Relaxed structures from a DFT study of a Ge vacancy near the interface of SiO2 on Si0.5Ge0.5(001) strained to Si

They can include metastable forms and reference structures, such as a clean host or a free molecule. Learned potentials proposed many of the starting structures, and made any amorphous part.

A periodic cell (Ge43H6O69Si89, charge -4), relaxed in r2SCAN:
207
Lattice="10.8886 0 0 0 10.8886 0 0.5626 0.159 30.5215" pbc="T T T"
O 2.83 8.145 0.14
O 8.353 2.655 0.27
Si 4.388 4.129 0.696
Si 1.673 7.067 0.654
Si 3.906 9.296 0.679
Si 1.317 1.235 0.793
Si 7.266 1.53 0.826
Si 7.509 7.345 0.801
Si 9.142 9.097 0.813
Si 9.429 3.748 0.91
Si 2.776 5.364 1.913
Si 8.317 5.489 2.045
Ge 0.128 8.211 2.038
Ge 5.598 8.2 1.969
Ge 5.704 2.781 2.115
Si 2.781 10.841 2.08
Si 8.259 10.809 2.179
Ge 0.058 2.571 2.269
Ge 4.193 1.363 3.425
Ge 4.172 6.753 3.352
Si 1.498 4.063 3.454
Si 7.021 4.152 3.525
Ge 9.697 6.776 3.519
Si 1.475 9.512 3.534
Si 6.845 9.531 3.521
Ge 9.598 1.192 3.691
Si 2.85 2.734 4.849
Si 2.808 8.083 4.841
Si 8.326 2.775 4.928
Ge 5.539 5.428 4.875
Si 8.274 8.209 4.861
Ge 5.508 10.876 4.937
Ge 0.229 5.439 4.952
Ge 10.966 10.67 5.093
Ge 1.514 1.325 6.282
Ge 6.935 1.421 6.289
Si 4.154 4.088 6.275
Si 9.645 4.128 6.315
Ge 6.983 6.792 6.272
Si 4.1 9.48 6.259
Ge 1.367 7.005 6.457
Si 9.584 9.279 6.505
Si 2.803 5.463 7.622
Si 8.262 10.857 7.641
Ge 0.152 2.762 7.685
Ge 5.582 2.823 7.705
Si 8.482 5.619 7.733
Ge 5.573 8.215 7.653
Si 2.74 10.752 7.71
Ge 10.21 7.533 8.372
Si 1.289 9.312 8.934
Ge 4.129 1.348 8.987
Si 7.069 4.194 9.005
Ge 9.626 1.341 9.068
Si 1.51 4.136 9.086
Ge 4.175 6.809 9.062
Si 6.942 9.563 9.084
Si 8.466 8.155 10.176
Ge 10.889 5.58 10.25
Si 2.874 2.768 10.423
Si 8.324 2.805 10.448
Ge 5.637 5.443 10.444
Si 2.789 8.236 10.407
Ge 11.055 10.809 10.438
Ge 5.517 10.912 10.437
Ge 7.111 6.88 11.736
Ge 1.551 1.367 11.824
Ge 6.924 1.424 11.832
Si 4.236 4.092 11.83
Si 9.734 4.141 11.798
Ge 1.509 6.737 11.77
Si 9.563 9.49 11.752
Si 4.144 9.567 11.821
Ge 10.964 8.132 13.136
Ge 5.63 8.253 13.116
Si 8.227 10.818 13.145
Ge 11.065 2.761 13.221
Si 2.909 5.431 13.213
Si 8.362 5.435 13.208
Ge 5.568 2.807 13.338
Si 2.855 10.896 13.296
Ge 9.624 1.257 14.474
Si 1.446 9.446 14.522
Si 1.599 4.09 14.622
Ge 4.292 6.87 14.557
Si 6.91 9.551 14.634
Si 7.042 4.169 14.681
Ge 9.648 6.802 14.703
Ge 4.172 1.41 14.795
Si 10.931 10.712 15.842
Si 8.376 2.669 15.925
Si 2.814 8.176 15.921
Si 8.274 8.249 16.047
Ge 11.132 5.413 16.056
Ge 5.828 5.722 16.069
Si 3.026 3.013 16.192
Ge 5.622 10.899 16.157
O 1.077 0.852 16.608
Si 10.079 3.626 17.203
Si 4.245 4.625 17.316
Si 3.988 9.595 17.337
Si 9.435 9.756 17.343
Si 7.329 1.178 17.39
Si 1.842 6.593 17.352
Si 0.802 2.022 17.683
O 2.298 2.663 17.699
Ge 6.961 7.18 17.75
O 3.082 5.653 17.904
O 8.422 10.944 17.926
H 3.089 10.518 18.093
O 5.026 4.003 18.627
H 9.666 3.994 18.575
O 6.83 2.021 18.723
O 1.129 7.218 18.7
O 9.983 8.972 18.71
Si 5.357 8.538 18.858
O 11.23 1.267 19.06
Si 6.334 3.421 19.356
Si 10.651 7.673 19.412
O 7.558 4.489 19.465
O 9.62 6.411 19.496
Si 8.022 6.055 19.642
O 5.947 9.833 19.74
O 4.779 7.528 20.055
Si 10.922 1.256 20.624
O 5.85 3.113 20.869
O 11.073 8.136 20.922
O 9.333 1.192 21.008
O 0.656 2.607 21.238
Si 5.645 10.404 21.216
O 0.696 10.79 21.249
O 4.65 0.787 21.293
O 7.776 6.343 21.262
O 3.26 2.965 21.526
Si 4.591 7.673 21.649
Si 4.729 2.347 21.72
O 1.607 4.971 21.924
Si 10.933 9.436 21.858
O 7.035 10.907 21.858
O 3.067 7.273 22.029
Si 8.596 0.249 22.107
Si 1.793 3.351 22.091
O 4.946 9.205 22.074
O 9.347 9.703 22.111
O 5.544 6.683 22.503
Si 7.046 6.12 22.686
Si 2.344 6.08 22.841
O 7.01 4.557 23.151
O 5.222 2.533 23.26
O 0.767 9.17 23.276
O 8.75 0.929 23.562
O 1.556 2.846 23.607
O 3.471 5.246 23.651
O 1.33 6.699 23.93
O 7.737 6.958 23.897
Si 6.219 3.499 24.099
H 2.006 3.268 24.347
Si 0.672 8.078 24.456
O 10.033 7.769 24.807
O 7.22 2.549 24.938
Si 8.107 1.195 25.013
O 5.352 4.351 25.169
Si 3.932 5.111 25.186
Si 8.597 7.219 25.245
O 7.201 10.798 25.454
O 4.061 6.572 25.846
O 1.417 8.636 25.754
O 2.762 4.202 25.853
O 9.347 1.444 26.015
O 8.752 5.817 26.05
O 7.954 8.364 26.202
O 5.439 8.829 26.233
H 2.845 10.605 26.417
Si 6.882 9.557 26.468
O 0.78 2.677 26.683
Si 4.553 7.658 26.951
Si 2.147 9.434 26.962
Si 10.173 2.223 27.167
Si 2.052 3.556 27.166
O 9.367 3.599 27.483
Si 8.988 5.18 27.533
O 3.248 8.388 27.569
O 3.145 2.607 27.869
O 5.289 4.16 27.927
O 5.428 6.833 28.035
O 1.044 9.924 28.028
O 6.911 10.172 27.961
O 1.629 4.768 28.124
O 10.204 6.009 28.224
O 5.405 1.448 28.256
O 7.604 5.339 28.334
O 10.348 1.163 28.371
Si 4.599 2.818 28.56
Si 6.024 5.44 28.64
Si 6.15 0.229 29.058
Si 0.587 5.509 29.13
Si 11.035 10.757 29.107
O 9.93 9.766 29.739
O 1.396 6.713 29.817
O 5.062 10.214 29.837
H 7.79 7.282 29.879
O 7.241 0.916 30.009
O 4.475 3.117 30.131
O 10.902 4.417 30.149
O 5.752 5.371 30.225
O 1.063 0.36 30.315
H 2.47 2.358 30.382

A periodic cell (Ge43H6O69Si89, charge -3, net moment 1 μB), relaxed in r2SCAN:
207
Lattice="10.8886 0 0 0 10.8886 0 0.5626 0.159 30.5215" pbc="T T T"
O 2.867 8.167 0.12
O 8.37 2.649 0.255
Si 1.711 7.081 0.624
Si 4.432 4.149 0.667
Si 3.94 9.314 0.655
Si 1.335 1.268 0.766
Si 7.291 1.524 0.814
Si 7.552 7.332 0.83
Si 9.187 9.083 0.829
Si 9.431 3.769 0.873
Si 2.793 5.358 1.875
Ge 5.631 8.21 1.965
Si 2.801 10.86 2.045
Ge 5.736 2.795 2.103
Si 8.391 5.501 2.078
Ge 0.139 8.135 2.053
Ge 0.124 2.677 2.22
Si 8.303 10.819 2.175
Ge 4.168 6.768 3.321
Ge 4.175 1.416 3.394
Si 7.061 4.158 3.515
Si 1.372 4.305 3.464
Si 1.502 9.501 3.47
Si 6.895 9.525 3.515
Ge 9.615 1.32 3.606
Ge 9.987 6.502 3.632
Si 2.788 2.866 4.765
Ge 5.548 5.435 4.827
Si 2.762 8.044 4.827
Si 8.39 8.097 4.768
Ge 0.138 10.802 4.926
Ge 5.504 10.883 4.904
Si 8.412 2.871 4.958
Ge 1.195 6.424 5.92
Si 9.883 4.36 6.076
Ge 1.518 1.414 6.216
Ge 6.987 1.417 6.21
Si 4.156 4.104 6.235
Ge 6.987 6.813 6.221
Si 4.091 9.455 6.185
Si 9.614 9.449 6.269
Si 2.768 5.472 7.549
Ge 0.197 8.066 7.534
Ge 5.574 2.772 7.622
Ge 10.98 2.829 7.581
Si 8.334 5.349 7.558
Ge 5.552 8.202 7.608
Si 2.808 10.842 7.595
Si 8.283 10.862 7.617
Ge 4.162 1.352 8.975
Ge 9.639 1.372 9.01
Si 1.546 4.073 9
Si 6.978 4.102 9.019
Ge 4.154 6.782 9.003
Ge 9.624 6.773 8.974
Si 1.468 9.486 8.985
Si 6.934 9.54 9.02
Si 2.867 2.74 10.411
Si 8.29 2.749 10.431
Ge 5.574 5.412 10.428
Ge 11.014 5.376 10.393
Si 2.836 8.205 10.407
Si 8.286 8.159 10.363
Ge 11.004 10.828 10.422
Ge 5.534 10.887 10.414
Ge 1.543 1.339 11.813
Ge 6.903 1.396 11.841
Si 4.203 4.066 11.836
Si 9.651 4.067 11.841
Ge 1.519 6.769 11.8
Ge 6.985 6.802 11.831
Si 9.579 9.48 11.782
Si 4.148 9.565 11.82
Si 8.206 10.799 13.149
Ge 11.055 2.722 13.224
Si 2.886 5.406 13.222
Ge 10.944 8.11 13.174
Ge 5.57 8.24 13.165
Ge 5.544 2.787 13.342
Si 8.328 5.408 13.252
Si 2.846 10.88 13.293
Ge 9.596 1.244 14.478
Si 1.44 9.435 14.53
Si 1.572 4.068 14.626
Ge 4.247 6.847 14.592
Si 6.893 9.532 14.645
Si 7.008 4.137 14.708
Ge 9.628 6.772 14.729
Ge 4.155 1.389 14.798
Si 10.917 10.708 15.838
Si 8.356 2.648 15.943
Si 2.783 8.159 15.948
Ge 11.113 5.378 16.073
Ge 5.799 5.698 16.087
Si 8.247 8.224 16.055
Si 3.006 2.99 16.189
Ge 5.601 10.881 16.162
O 1.064 0.847 16.595
Si 10.061 3.598 17.224
Si 4.22 4.594 17.329
Si 3.966 9.586 17.347
Si 9.418 9.739 17.34
Si 7.305 1.154 17.401
Si 1.82 6.564 17.371
Si 0.79 1.999 17.695
O 2.283 2.648 17.694
Ge 6.927 7.169 17.752
O 3.062 5.626 17.908
O 8.403 10.919 17.914
H 3.063 10.526 18.073
O 5.003 3.96 18.623
H 9.647 3.968 18.593
O 6.808 1.994 18.725
O 1.108 7.191 18.707
O 9.986 8.952 18.682
Si 5.331 8.534 18.872
O 11.225 1.232 19.056
Si 6.315 3.395 19.363
O 7.537 4.469 19.427
Si 10.631 7.657 19.418
O 9.59 6.402 19.466
Si 7.999 6.029 19.633
O 5.934 9.825 19.733
O 4.757 7.516 20.05
Si 10.927 1.235 20.63
O 5.845 3.103 20.874
O 11.044 8.124 20.919
O 9.336 1.171 20.996
O 0.668 2.589 21.221
O 7.747 6.324 21.236
Si 5.644 10.392 21.22
O 0.703 10.767 21.241
O 4.654 0.778 21.291
O 3.262 2.954 21.534
Si 4.728 2.334 21.737
Si 4.573 7.659 21.651
O 7.043 10.883 21.844
O 1.6 4.956 21.922
Si 10.937 9.422 21.871
O 3.049 7.26 22.02
Si 8.599 0.242 22.113
Si 1.791 3.338 22.096
O 4.939 9.19 22.064
O 9.357 9.699 22.131
O 5.531 6.665 22.486
Si 7.034 6.106 22.678
Si 2.337 6.065 22.844
O 7.007 4.544 23.136
O 5.234 2.515 23.268
O 0.798 9.15 23.267
O 8.747 0.949 23.549
O 1.544 2.829 23.606
O 3.476 5.236 23.639
O 1.331 6.683 23.938
O 7.732 6.957 23.867
Si 6.226 3.492 24.105
H 1.982 3.251 24.354
Si 0.676 8.067 24.459
O 10.025 7.776 24.76
O 7.231 2.554 24.946
Si 8.122 1.2 25.014
O 5.356 4.355 25.159
Si 3.935 5.113 25.179
Si 8.599 7.214 25.216
O 7.221 10.796 25.439
O 2.765 4.204 25.84
O 4.071 6.578 25.825
O 1.399 8.624 25.766
O 9.372 1.448 25.999
O 8.768 5.806 26.002
O 7.956 8.353 26.177
O 5.447 8.84 26.219
H 2.838 10.596 26.393
Si 6.896 9.555 26.453
O 0.808 2.666 26.695
Si 4.565 7.663 26.934
Si 2.148 9.431 26.96
Si 10.192 2.224 27.162
Si 2.079 3.552 27.166
O 9.39 3.606 27.461
Si 9.024 5.191 27.493
O 3.258 8.387 27.556
O 3.193 2.612 27.848
O 5.342 4.166 27.905
O 6.942 10.169 27.945
O 5.449 6.838 28.01
O 1.061 9.929 28.037
O 1.67 4.76 28.131
O 10.257 6.032 28.144
O 5.452 1.457 28.236
O 7.649 5.375 28.305
O 10.343 1.157 28.363
Si 4.646 2.828 28.539
Si 6.068 5.454 28.612
Si 6.185 0.233 29.036
Si 0.609 5.534 29.093
Si 11.041 10.762 29.109
O 1.424 6.731 29.791
O 9.951 9.761 29.753
O 5.094 10.222 29.814
H 7.834 7.267 29.907
O 7.269 0.908 30.002
O 4.522 3.129 30.11
O 10.864 4.465 30.098
O 5.807 5.382 30.199
O 1.06 0.39 30.314
H 2.511 2.364 30.342

A periodic cell (Ge43H6O69Si89, charge -3, net moment 1 μB), relaxed in r2SCAN:
207
Lattice="10.8886 0 0 0 10.8886 0 0.5626 0.159 30.5215" pbc="T T T"
O 2.848 8.141 0.146
O 8.368 2.642 0.271
Si 1.687 7.063 0.646
Si 4.399 4.126 0.682
Si 3.921 9.299 0.666
Si 1.323 1.244 0.775
Si 7.277 1.521 0.82
Si 7.517 7.339 0.793
Si 9.153 9.092 0.803
Si 9.44 3.742 0.899
Si 2.792 5.362 1.911
Si 8.322 5.479 2.031
Ge 0.141 8.211 2.026
Ge 5.616 8.206 1.964
Ge 5.716 2.778 2.103
Si 2.8 10.855 2.055
Si 8.274 10.802 2.176
Ge 0.077 2.581 2.263
Ge 4.2 6.748 3.336
Ge 4.207 1.368 3.416
Si 1.51 4.071 3.456
Si 7.032 4.141 3.516
Ge 9.708 6.764 3.492
Si 1.498 9.524 3.502
Si 6.862 9.528 3.525
Ge 9.617 1.193 3.675
Si 2.855 2.732 4.845
Si 2.844 8.1 4.803
Si 8.308 8.194 4.85
Si 8.338 2.763 4.922
Ge 5.551 5.42 4.864
Ge 0.244 5.465 4.949
Ge 5.522 10.875 4.929
Ge 0.102 10.667 5.07
Si 4.11 9.49 6.25
Ge 1.529 1.314 6.279
Ge 6.97 1.381 6.29
Si 4.152 4.101 6.262
Si 9.668 4.122 6.295
Ge 6.982 6.799 6.255
Ge 1.357 7.101 6.417
Si 9.685 9.204 6.479
Si 2.788 5.51 7.611
Ge 5.572 8.211 7.643
Si 8.327 10.792 7.649
Ge 0.154 2.748 7.674
Ge 5.577 2.797 7.691
Si 8.417 5.547 7.702
Si 2.736 10.731 7.718
Ge 9.971 7.27 8.672
Si 1.269 9.239 8.881
Ge 4.12 1.346 8.981
Si 1.522 4.136 9.047
Si 7.035 4.156 9.021
Ge 9.643 1.324 9.069
Ge 4.174 6.82 9.064
Si 6.934 9.558 9.076
Ge 10.963 5.548 10.304
Si 8.363 8.16 10.301
Si 2.863 2.769 10.423
Si 8.318 2.78 10.444
Ge 5.614 5.433 10.447
Si 2.8 8.268 10.397
Ge 11.073 10.771 10.408
Ge 5.52 10.924 10.432
Ge 1.534 1.355 11.808
Ge 6.917 1.424 11.844
Si 4.218 4.089 11.837
Si 9.691 4.148 11.796
Ge 1.538 6.785 11.79
Ge 7.038 6.853 11.805
Si 9.574 9.507 11.774
Si 4.146 9.584 11.824
Ge 11.065 2.774 13.198
Si 2.903 5.435 13.222
Si 8.343 5.436 13.236
Ge 10.958 8.139 13.156
Ge 5.598 8.271 13.15
Si 8.223 10.827 13.156
Ge 5.557 2.81 13.345
Si 2.851 10.911 13.293
Ge 9.613 1.288 14.466
Si 1.443 9.463 14.526
Si 1.589 4.092 14.621
Ge 4.269 6.883 14.58
Si 6.908 9.558 14.648
Si 7.023 4.169 14.7
Ge 9.643 6.803 14.716
Ge 4.163 1.412 14.801
Si 10.923 10.74 15.831
Si 8.366 2.678 15.939
Si 2.794 8.19 15.94
Ge 11.126 5.411 16.06
Ge 5.811 5.727 16.08
Si 8.266 8.248 16.056
Si 3.015 3.014 16.193
Ge 5.612 10.904 16.164
O 1.072 0.87 16.602
Si 10.072 3.632 17.214
Si 4.232 4.623 17.322
Si 9.431 9.766 17.337
Si 7.317 1.181 17.398
Si 1.831 6.595 17.36
Si 3.976 9.608 17.35
Si 0.795 2.028 17.693
O 2.29 2.674 17.699
Ge 6.942 7.19 17.752
O 3.072 5.655 17.902
O 8.413 10.945 17.917
H 3.077 10.544 18.088
O 5.016 3.994 18.622
H 9.662 4.01 18.583
O 6.82 2.021 18.726
O 1.119 7.213 18.704
O 9.999 8.984 18.688
Si 5.345 8.55 18.87
O 11.222 1.264 19.057
Si 6.324 3.421 19.36
O 7.549 4.492 19.444
Si 10.643 7.683 19.412
O 9.6 6.43 19.478
Si 8.009 6.054 19.637
O 5.946 9.842 19.74
O 4.777 7.533 20.058
Si 10.921 1.261 20.628
O 5.845 3.125 20.872
O 11.06 8.146 20.918
O 9.332 1.198 21.006
O 0.659 2.616 21.225
O 7.76 6.343 21.249
Si 5.644 10.413 21.22
O 0.696 10.795 21.248
O 4.65 0.796 21.287
O 3.259 2.973 21.53
Si 4.726 2.354 21.727
Si 4.588 7.68 21.656
O 1.604 4.979 21.924
Si 10.932 9.443 21.863
O 7.036 10.914 21.857
O 3.064 7.277 22.028
Si 8.596 0.257 22.111
Si 1.789 3.358 22.09
O 4.943 9.213 22.071
O 9.348 9.712 22.115
O 5.545 6.694 22.507
Si 7.044 6.122 22.684
Si 2.344 6.084 22.844
O 7.008 4.559 23.146
O 5.225 2.534 23.263
O 0.774 9.172 23.273
O 8.752 0.941 23.562
O 1.543 2.848 23.603
O 3.475 5.248 23.647
O 1.339 6.705 23.939
O 7.75 6.956 23.887
Si 6.221 3.502 24.101
H 1.996 3.264 24.345
Si 0.678 8.085 24.46
O 10.039 7.776 24.806
O 7.224 2.556 24.943
Si 8.108 1.2 25.014
O 5.356 4.358 25.169
Si 3.934 5.113 25.183
Si 8.604 7.22 25.239
O 7.202 10.8 25.448
O 2.766 4.2 25.847
O 4.06 6.573 25.846
O 1.419 8.651 25.757
O 9.346 1.441 26.021
O 8.764 5.819 26.048
O 7.954 8.362 26.194
O 5.441 8.831 26.232
H 2.856 10.613 26.424
Si 6.886 9.556 26.458
O 0.786 2.671 26.681
Si 4.555 7.66 26.948
Si 2.156 9.442 26.964
Si 10.178 2.224 27.166
Si 2.059 3.55 27.158
O 9.376 3.601 27.487
Si 8.996 5.183 27.529
O 3.253 8.39 27.572
O 3.154 2.603 27.863
O 5.298 4.16 27.927
O 5.43 6.834 28.034
O 1.061 9.931 28.041
O 6.924 10.171 27.953
O 1.639 4.761 28.121
O 10.212 6.009 28.229
O 5.419 1.45 28.258
O 7.613 5.345 28.333
O 10.354 1.168 28.377
Si 4.606 2.817 28.553
Si 6.032 5.443 28.632
Si 6.163 0.225 29.046
Si 0.598 5.504 29.122
Si 11.037 10.76 29.107
O 9.932 9.762 29.734
O 1.413 6.704 29.818
O 5.077 10.208 29.827
H 7.79 7.28 29.874
O 7.251 0.903 30.011
O 4.476 3.115 30.127
O 10.918 4.415 30.15
O 5.761 5.372 30.221
O 1.043 0.356 30.339
H 2.456 2.361 30.346

A periodic cell (Ge43H6O69Si89, charge -2), relaxed in r2SCAN:
207
Lattice="10.8886 0 0 0 10.8886 0 0.5626 0.159 30.5215" pbc="T T T"
O 2.859 8.131 0.157
O 8.377 2.622 0.272
Si 1.693 7.054 0.639
Si 4.401 4.118 0.671
Si 3.929 9.297 0.659
Si 1.318 1.252 0.762
Si 7.281 1.506 0.814
Si 7.509 7.33 0.785
Si 9.153 9.083 0.795
Si 9.445 3.727 0.892
Si 2.795 5.354 1.908
Si 8.315 5.463 2.01
Ge 0.145 8.205 2.014
Ge 5.621 8.206 1.972
Si 2.809 10.868 2.032
Ge 5.719 2.77 2.091
Si 8.279 10.79 2.178
Ge 0.078 2.571 2.273
Ge 4.207 6.734 3.33
Ge 4.213 1.369 3.409
Si 1.517 4.064 3.454
Si 7.034 4.124 3.506
Ge 9.704 6.745 3.457
Si 1.504 9.539 3.469
Si 6.872 9.524 3.534
Ge 9.618 1.175 3.682
Si 2.856 2.725 4.845
Si 2.866 8.132 4.77
Si 8.319 8.157 4.838
Si 8.339 2.749 4.923
Ge 5.554 5.409 4.853
Ge 0.223 5.456 4.929
Ge 5.527 10.874 4.926
Ge 0.118 10.643 5.072
Ge 6.971 6.79 6.247
Ge 1.529 1.306 6.28
Ge 6.997 1.342 6.295
Si 4.145 4.11 6.252
Si 9.667 4.115 6.293
Ge 1.35 7.13 6.336
Si 4.117 9.497 6.25
Si 9.76 9.094 6.466
Si 2.767 5.545 7.618
Ge 5.574 8.212 7.639
Ge 0.152 2.743 7.67
Ge 5.58 2.783 7.688
Si 8.395 5.529 7.691
Si 2.741 10.733 7.72
Si 8.384 10.734 7.666
Ge 9.865 7.247 8.734
Si 1.3 9.238 8.909
Ge 4.113 1.358 8.986
Si 1.513 4.147 9.032
Si 7.024 4.144 9.029
Ge 9.651 1.318 9.071
Ge 4.174 6.833 9.068
Si 6.926 9.563 9.079
Ge 10.98 5.573 10.299
Ge 5.522 0.057 10.433
Si 2.853 2.784 10.425
Si 8.317 2.776 10.446
Ge 5.603 5.43 10.447
Si 8.317 8.175 10.353
Si 2.825 8.279 10.425
Ge 11.073 10.769 10.414
Ge 1.534 1.359 11.807
Si 4.21 4.094 11.842
Si 9.679 4.17 11.784
Ge 1.541 6.805 11.802
Ge 7.009 6.842 11.832
Si 9.574 9.515 11.79
Si 4.16 9.605 11.84
Ge 6.915 1.433 11.853
Ge 11.064 2.791 13.184
Si 2.899 5.441 13.228
Si 8.337 5.44 13.247
Ge 10.953 8.146 13.171
Ge 5.592 8.281 13.17
Si 8.22 10.839 13.165
Si 2.853 10.925 13.301
Ge 5.552 2.818 13.353
Ge 9.607 1.314 14.461
Si 1.442 9.477 14.528
Si 1.585 4.097 14.622
Ge 4.258 6.893 14.591
Si 7.017 4.177 14.71
Ge 9.639 6.807 14.724
Si 6.911 9.565 14.659
Ge 4.162 1.42 14.809
Si 10.92 10.763 15.823
Si 8.363 2.691 15.947
Si 2.788 8.203 15.947
Ge 11.124 5.412 16.062
Ge 5.805 5.736 16.086
Si 8.264 8.252 16.064
Si 3.011 3.02 16.198
Ge 5.609 10.909 16.169
O 1.071 0.891 16.589
Si 10.071 3.64 17.224
Si 4.229 4.627 17.328
Si 9.432 9.778 17.336
Si 7.313 1.188 17.4
Si 1.828 6.601 17.363
Si 3.971 9.618 17.357
Si 0.793 2.033 17.7
O 2.287 2.683 17.7
Ge 6.936 7.198 17.757
O 3.071 5.663 17.898
O 8.41 10.952 17.909
H 3.07 10.562 18.078
O 5.013 3.998 18.623
H 9.66 4.026 18.588
O 6.815 2.029 18.721
O 1.115 7.218 18.701
O 10.012 8.996 18.675
Si 5.339 8.56 18.878
O 11.218 1.254 19.051
Si 6.322 3.427 19.365
O 7.546 4.499 19.432
Si 10.642 7.694 19.413
O 9.594 6.445 19.465
Si 8.008 6.058 19.64
O 5.943 9.852 19.737
O 4.776 7.537 20.058
Si 10.925 1.263 20.627
O 5.848 3.128 20.874
O 11.058 8.155 20.915
O 9.335 1.202 21.003
O 0.666 2.624 21.203
O 7.763 6.341 21.249
Si 5.645 10.421 21.222
O 0.7 10.799 21.248
O 4.65 0.802 21.287
O 3.262 2.984 21.524
Si 4.725 2.359 21.729
Si 4.59 7.683 21.659
O 1.604 4.985 21.922
Si 10.935 9.45 21.867
O 7.039 10.92 21.85
O 3.067 7.28 22.029
Si 8.598 0.264 22.111
Si 1.79 3.364 22.082
O 4.948 9.217 22.07
O 9.351 9.718 22.117
O 5.549 6.695 22.503
Si 7.046 6.12 22.686
Si 2.346 6.087 22.845
O 7.009 4.557 23.144
O 5.223 2.537 23.265
O 0.778 9.172 23.274
O 8.752 0.949 23.561
O 1.537 2.845 23.59
O 3.478 5.248 23.644
O 1.346 6.707 23.945
O 7.755 6.951 23.889
Si 6.222 3.503 24.103
H 1.994 3.253 24.333
Si 0.682 8.086 24.462
O 10.043 7.774 24.807
O 7.221 2.555 24.948
Si 8.105 1.199 25.012
O 5.36 4.363 25.171
Si 3.934 5.111 25.179
Si 8.61 7.216 25.238
O 7.2 10.796 25.441
O 2.77 4.188 25.841
O 1.416 8.657 25.763
O 4.053 6.567 25.852
O 9.34 1.435 26.026
O 8.771 5.818 26.054
O 7.957 8.357 26.193
O 5.441 8.826 26.232
Si 6.888 9.551 26.449
H 2.858 10.617 26.434
O 0.787 2.66 26.676
Si 4.554 7.656 26.946
Si 2.16 9.442 26.968
Si 2.06 3.54 27.148
Si 10.178 2.218 27.162
O 9.383 3.597 27.494
Si 8.997 5.177 27.531
O 3.255 8.389 27.578
O 3.152 2.594 27.863
O 5.298 4.152 27.931
O 6.931 10.166 27.947
O 5.428 6.83 28.037
O 1.638 4.75 28.114
O 1.071 9.927 28.058
O 5.421 1.445 28.267
O 7.613 5.338 28.339
O 10.207 6 28.251
O 10.356 1.165 28.379
Si 4.603 2.81 28.55
Si 6.032 5.439 28.626
Si 6.17 0.215 29.038
Si 0.604 5.489 29.119
Si 11.036 10.758 29.106
O 9.929 9.758 29.734
O 1.424 6.686 29.819
O 5.088 10.192 29.823
H 7.769 7.281 29.869
O 7.255 0.881 30.017
O 4.466 3.108 30.128
O 10.94 4.401 30.162
O 5.76 5.367 30.221
H 2.427 2.376 30.328
O 1.024 0.354 30.357
